crystal  functional  remark  total magnetic moment per atom [μB/atom]  experiment
cubic SrRuO3  LDA  not the ground state; doubtful  0.24  SrRuO3 (Pnma): saturation moment per atom 0.32 μB